Simulation summary

ordered Zr0.5Hf0.5S2 [P-6m2] / GGA-PBE (remark: doubtful) / density of states within about 0.2 eV of the Fermi level: 0.142 states/eV per atom
2H-copper indium oxide, -2% biaxial strain in the (0001) plane / GGA-PBEsol / lowest optical phonon at the zone centre (negative if imaginary): 36.57 cm⁻¹